DFT results

We ran HSE on a neutral Ba_i center in AsBaNb (P4/nmm) (48-atom host supercell) and found that its DOS within ~0.4 eV of EF is 0.399 states/eV per atom.